Computed values

| Crystal | Symmetry | Case | Method | Maximum dynamically screened moment of a d shell in the paramagnetic state [μB] | Largest equal-time local magnetic moment of any d shell [μB] |
|---|---|---|---|---|---|
| Mn<sub>2</sub>Co<sub>3</sub>Si | Cmmm | +3% (001) biaxial strain | PBEsol+DMFT | 3.464 | 3.641 |